First-principles data

When bis(cyclopentadienyl)dimethylhafnium adsorbed on a full inhibitor layer of butanal (bound by butanal → C4H7O* + ½ H2; 3.8 per nm²) on clean ruthenium (0001) surface (1.57 nm² surface unit cell) is calculated with rev-vdW-DF2//r2SCAN+rVV10 (remark: not checked against measurements), the molecular ΔE_ads (negative for binding) is -0.61 eV.

When the reaction MoO2Cl2 → MoO2Cl* + Cl* at a full inhibitor layer of butanoic acid (bound by nPrCOOH → C4H7O2* + ½ H2; 5.6 per nm²) on clean TiN(100) (1.78 nm² supercell, gas pressure 10 Pa) is calculated with transition-state theory on rev-vdW-DF2//r2SCAN+rVV10 (remark: not checked against measurements; from a constrained structure, not a true saddle; its electronic state is in doubt; the adsorbed precursor is ionized, so this holds only at about one per cell; the final products' energy is unknown; with estimated vibrations), the log₁₀ of the net reaction rate per surface site (s⁻¹) at 250 °C, side reactions ignored is -29.5, the log₁₀ of the net reaction rate per surface site (s⁻¹) at 400 °C, side reactions ignored is -23.4 and the log₁₀ of the net reaction rate per surface site (s⁻¹) at 550 °C, side reactions ignored is -19.5.

We ran transition-state theory on rev-vdW-DF2//r2SCAN+rVV10 on the reaction Mo(CO)6 → Mo(CO)5* + CO* at a full inhibitor layer of (dimethylamino)dimethyl(octyl)silane (bound by SiMe2(nOct)(NMe2) → SiC12H28N* + ½ H2; 2.6 per nm²) on clean molybdenum (110) surface (1.54 nm² supercell, gas pressure 10 Pa) (remark: not checked against measurements; from a constrained structure, not a true saddle; other bonds change too; the inhibitors move aside, over an unknown barrier; the top may be a constrained point on the way into the layer; with estimated vibrations) and found that its decadic logarithm of the rate coefficient in s⁻¹ for reaction out of the adsorbed state at 250 °C is -22.6.

When the reaction O-H* + Hf(NO3)4 → O-Hf(NO3)3* + HNO3 at a full inhibitor layer of (dimethylamino)trimethylsilane (bound by SiMe3(NMe2) + H* → SiC3H9* + C2H7N; 2.5 per nm²), less one molecule per cell, on a-HfO2 (6.7 OH/nm²) (1.19 nm² supercell, gas pressure 10 Pa) is calculated with transition-state theory on optB88-vdW//r2SCAN+rVV10 (remark: not checked against measurements; from a constrained structure, not a true saddle; one patch of a glass that a learned potential made; the true top may be higher; with estimated vibrations), the Arrhenius activation energy of the reaction from the adsorbed state at 250 °C is 1.36 eV, the decadic logarithm of the rate coefficient in s⁻¹ for reaction out of the adsorbed state at 250 °C is 0.8 and the log10 of the reactive uptake coefficient at 250 °C is -0.8.

We ran transition-state theory on optB88-vdW//r2SCAN+rVV10 on the reaction Ru(EtCp)2 → Ru(EtCp)* + EtCp* (Ru(EtCp)2 = bis(ethylcyclopentadienyl)ruthenium) on clean (010) surface of orthorhombic NiSi (Pnma, b < a and b < c) (1.13 nm² supercell, gas pressure 10 Pa) (remark: r2SCAN+rVV10 missed its lab check on sticking probabilities; a higher saddle may lie on the way; crowded by its periodic images; the adsorbed molecule has a nearly broken bond; the slab has a lower form) and found that its log₁₀ of the net reaction rate per surface site (s⁻¹) at 150 °C, side reactions ignored is 4.2, its log₁₀ of the net reaction rate per surface site (s⁻¹) at 250 °C, side reactions ignored is 4.1, its log₁₀ of the net reaction rate per surface site (s⁻¹) at 350 °C, side reactions ignored is 4.1 and its log₁₀ of the net reaction rate per surface site (s⁻¹) at 450 °C, side reactions ignored is 4.1.

We ran transition-state theory on HSE06-D3(BJ)//r2SCAN+rVV10 on H2O adsorbed on a full inhibitor layer of ethanol (bound by EtOH + OH* → C2H5O* + H2O; 5.7 per nm²) on model of the native oxide film on cobalt, wurtzite CoO(0001) with bridging OH at a surface density of 5.7 nm⁻² (1.40 nm² supercell, gas pressure 10 Pa) (remark: r2SCAN+rVV10 missed its lab check on layers' densities and losses; includes a rearrangement of the surface; the reference surface relaxed to a lower form) and found that its log10 θ_eq of the intact molecule at 250 °C, neglecting reactions is -6.0.

We ran transition-state theory on optB88-vdW//r2SCAN+rVV10 on Mo(C6H6)2 adsorbed on a full inhibitor layer of aniline (bound by aniline → C6H6N* + ½ H2; 2.7 per nm²), less one molecule per cell, on clean tungsten (110) surface (1.48 nm² supercell, gas pressure 10 Pa) (remark: not checked against measurements; a structure isn't fully relaxed; with estimated vibrations) and found that its log10 θ_eq of the intact molecule at 250 °C, neglecting reactions is -2.9.

We ran optB88-vdW//r2SCAN+rVV10 on the reaction Ru(tmm)(CO)3 → Ru(tmm)(CO)2* + CO (Ru(tmm)(CO)3 = tricarbonyl(trimethylenemethane)ruthenium) at a full inhibitor layer of (dimethylamino)trimethylsilane (bound by SiMe3(NMe2) + H* → SiC3H9* + C2H7N; 2.8 per nm²), less one molecule per cell, on hydroxylated wurtzite ZnO(0001), with 5.6 bridging OH per nm² (1.44 nm² cell) (remark: not checked against measurements; the polar slab has an unscreened field) and found that its ΔE_rxn (separated reactants → adsorbed products) is 0.31 eV and its reaction energy including product desorption, relative to the separated reactants is 0.30 eV.

We ran rev-vdW-DF2//r2SCAN+rVV10 on the reaction O-H* + MoCl5 → O-MoCl4* + HCl on Si(100)-(2×1):OH,H (one pair per dimer, OH confined to one side of the dimer row) (1.18 nm² surface unit cell) (remark: r2SCAN+rVV10 missed its lab check on barriers; other bonds change too) and found that its ΔE_TS (vs. separated reactants) is -0.83 eV.

We ran transition-state theory on optB88-vdW//r2SCAN+rVV10 (no better than guessing on published processes) on the initial uptake of (cyclopentadienyl)trimethoxohafnium with no inhibitor on bare Cu(111) surface relative to amorphous SiO2 with 4.1 OH nm⁻² (precursor supplied at 10 Pa) (remark: r2SCAN+rVV10 missed its lab check on sticking probabilities; first steps on ideal surfaces, not a film's selectivity; one patch of a glass that a learned potential made; the limits are for a further step that takes 1 s or no time; the slab has a lower form; this approach missed its lab check on selectivity) and found that its lower bound on the base-10 logarithm of the uptake rate on Cu(111) relative to SiO2 at 150 °C is -5.4 and its lower bound on the base-10 logarithm of the uptake rate on Cu(111) relative to SiO2 at 350 °C is -7.3.

We ran r2SCAN+rVV10 on the reaction Ru(EtCp)2 → C14H17Ru* + H* (by C-H scission; Ru(EtCp)2 = bis(ethylcyclopentadienyl)ruthenium) at a full inhibitor layer of ethanol (bound by EtOH + OH* → C2H5O* + H2O; 3.4 per nm²), less one molecule per cell, on amorphous MoO3 with 4.1 OH/nm² (model of the native oxide on Mo) (1.46 nm² surface unit cell) (remark: not checked against measurements; one patch of a glass that a learned potential made) and found that its ΔE_rxn (separated reactants → adsorbed products) is -1.28 eV.

We ran transition-state theory on optB88-vdW//r2SCAN+rVV10 on dicarbonyl(cyclopentadienyl)(ethyl)ruthenium adsorbed on bare c-TaN(100) (distorted) (1.54 nm² supercell, gas pressure 10 Pa) (remark: not checked against measurements; a structure isn't fully relaxed; its electronic state is in doubt; the ideal slab's distortion is peculiar to this cell) and found that its log10 θ_eq of the intact molecule at 250 °C, neglecting reactions is 0.0.

When the reaction Ge-H* + RuO4 → Ge-(RuO4·H)* on Si0.5Ge0.5(100)(2×1) at 1 ML H coverage (one H on each dimer atom) (1.22 nm² supercell, gas pressure 10 Pa) is calculated with transition-state theory on optB88-vdW//r2SCAN+rVV10 (remark: r2SCAN+rVV10 missed its lab check on sticking probabilities; a lower, reacted state exists; one random arrangement of the alloy; with estimated vibrations), the log₁₀ of the net reaction rate per surface site (s⁻¹) at 150 °C, side reactions ignored is 4.3, the log₁₀ of the net reaction rate per surface site (s⁻¹) at 250 °C, side reactions ignored is 4.2, the log₁₀ of the net reaction rate per surface site (s⁻¹) at 350 °C, side reactions ignored is 3.9 and the log₁₀ of the net reaction rate per surface site (s⁻¹) at 450 °C, side reactions ignored is 2.9.

When MoO2Br2 adsorbed on a full inhibitor layer of acetic acid (bound by AcOH + OH* → C2H3O2* + H2O; 5.4 per nm²), less one molecule per cell, on a-Al2O3 (7.2 OH/nm²) (1.11 nm² surface unit cell) is calculated with HSE06-D3(BJ)//r2SCAN+rVV10 (remark: not checked against measurements; one patch of a glass that a learned potential made; the reference layer relaxed to a lower form; the slab has a lower form), the molecular ΔE_ads (negative for binding) is -1.25 eV.

When the reaction Ru(tmm)(CO)3 → C7H5O3Ru* + H* (by C-H scission; Ru(tmm)(CO)3 = tricarbonyl(trimethylenemethane)ruthenium) on bare WC(0001), ending in W (0.88 nm² cell) is calculated with optB88-vdW//r2SCAN+rVV10 (remark: r2SCAN+rVV10 missed its lab check on barriers; the adsorbed molecule has a nearly broken bond), the activation energy E_a referenced to the adsorbed state is 0.61 eV.

We ran rev-vdW-DF2//r2SCAN+rVV10 on the reaction Ru(dmbd)(CO)3 → C9H9O3Ru* + H* (by C-H scission; Ru(dmbd)(CO)3 = tricarbonyl(2,3-dimethylbutadiene)ruthenium) on clean NiAl(110) (0.92 nm² surface unit cell) (remark: not checked against measurements; other bonds change too) and found that its ΔE_rxn (separated reactants → adsorbed products) is -0.85 eV.

We ran r2SCAN+rVV10 on the reaction Ru(acac)2(CO)2 → Ru(acac)2(CO)* + CO* (Ru(acac)2(CO)2 = bis(acetylacetonato)dicarbonylruthenium) on bare Pt(111) (1.67 nm² cell) (remark: not checked against measurements) and found that its ΔE_rxn (separated reactants → adsorbed products) is -3.51 eV.

When an inhibitor layer of pyridine (bound by pyridine → pyridine*) on disordered RuO2 on Ru(0001) with an OH density of 3.8 nm⁻² (ruthenium native-oxide model) (supercell area 1.57 nm², surface density 0.6 molecules per nm²) is calculated with transition-state theory on optB88-vdW//r2SCAN+rVV10 (remark: r2SCAN+rVV10 missed its lab check on layers' densities and losses; its electronic state is in doubt; one patch of a glass that a learned potential made), the log10 k_des (k_des in s⁻¹) for desorption of the intact molecule at 150 °C is -0.4, the log10 k_des (k_des in s⁻¹) for desorption of the intact molecule at 250 °C is 3.0, the log10 k_des (k_des in s⁻¹) for desorption of the intact molecule at 350 °C is 5.3 and the log10 k_des (k_des in s⁻¹) for desorption of the intact molecule at 450 °C is 6.9.

When the reaction Mo(NtBu)2(NMe2)* + H2 → MoH(NtBu)2* + HNMe2 on Cu2O(100) with 5.6 bridging OH per nm² (a model of copper's native oxide), carrying the product of O-H* + Mo(NtBu)2(NMe2)2 → O-Mo(NtBu)2(NMe2)* + HNMe2 (1.43 nm² surface unit cell) is calculated with optB88-vdW//r2SCAN+rVV10 (remark: not checked against measurements; a higher saddle may lie on the way; an approximate top, which may be no true saddle), the activation energy E_a referenced to the adsorbed state is 0.98 eV and the ΔE_TS (vs. separated reactants) is 0.86 eV.

When the initial uptake of tricarbonyl(2,3-dimethylbutadiene)ruthenium with no inhibitor on bare TiC(100) versus methylated amorphous SiO2 (a model of SiOCH), with 2.8 Si-CH3 and 1.4 OH per nm² (precursor at 10 Pa) is calculated with transition-state theory on r2SCAN+rVV10 (no better than guessing on published processes) (remark: this method missed its lab check on sticking probabilities; first steps on ideal surfaces, not a film's selectivity; one patch of a glass that a learned potential made; the slab may have a lower form; this approach missed its lab check on selectivity; uptake on SiOCH may be too low; uptake on TiC(100) may be too high), the log₁₀ of the uptake-rate ratio of TiC(100) to SiOCH at 150 °C is 13.3.

When the reaction O-H* + Ru(acac)2(CO)2 → O-Ru(acac)(CO)2* + Hacac (Ru(acac)2(CO)2 = bis(acetylacetonato)dicarbonylruthenium) at a full inhibitor layer of (dimethylamino)trimethylsilane (bound by SiMe3(NMe2) + H* → SiC3H9* + C2H7N; 0.7 per nm²) on SiOCH, modeled as methylated amorphous SiO2 with 2.8 Si-CH3 and 1.4 OH per nm² (1.45 nm² surface unit cell) is calculated with HSE06-D3(BJ)//r2SCAN+rVV10 (remark: not checked against measurements; from a constrained structure, not a true saddle; one patch of a glass that a learned potential made; the slab may have a lower form; the top may be a constrained point on the way into the layer), the ΔE_TS (vs. separated reactants) is 0.68 eV and the inhibitor-induced shift in transition-state energy (inhibited minus uninhibited surface, each at its best site) is 0.62 eV.

We ran optB88-vdW//r2SCAN+rVV10 on the reaction Hf(NMe2)4 → C8H23HfN4* + H* (by C-H scission; Hf(NMe2)4 = tetrakis(dimethylamido)hafnium) on clean tantalum (110) surface (1.23 nm² surface unit cell) (remark: not checked against measurements) and found that its energy change from isolated reactants to adsorbed products, surface annealed is -4.19 eV.

We ran transition-state theory on r2SCAN+rVV10 on the reaction [C6H5N]H* + AlEt3 → [C6H5N]AlEt2* + C2H6 (AlEt3 = triethylaluminium) at a full inhibitor layer of aniline (bound by aniline → C6H6N* + ½ H2; 5.4 per nm²) on clean copper (111) surface (1.48 nm² supercell, gas pressure 10 Pa) (remark: not checked against measurements; a lower path may exist; from a constrained structure, not a true saddle; the final products' energy is unknown; with estimated vibrations) and found that its log₁₀ of the net reaction rate per surface site (s⁻¹) at 150 °C, side reactions ignored is -54.6, its log₁₀ of the net reaction rate per surface site (s⁻¹) at 250 °C, side reactions ignored is -44.5 and its log₁₀ of the net reaction rate per surface site (s⁻¹) at 350 °C, side reactions ignored is -37.6.

We ran RPBE//r2SCAN+rVV10 on bis(ethylcyclopentadienyl)ruthenium adsorbed on clean rhodium (111) surface (0.99 nm² surface unit cell) (remark: not checked against measurements; crowded by its periodic images; its electronic state is in doubt; r2SCAN+rVV10's magnetism here may be an artefact; the adsorbed molecule has a nearly broken bond) and found that its molecular ΔE_ads (negative for binding) is 0.89 eV.